Simulation summary

crystal & case & method & shortest Mn-S distance [Å] & ΔE$_{def}$(sheet) [eV] \\
\hline
one Mn atom on free-standing monolayer 1H-WS2 with O in place of one S of the upper face & at the transition state for passing through & r²SCAN+rVV10 & 2.37 & 4.75 \\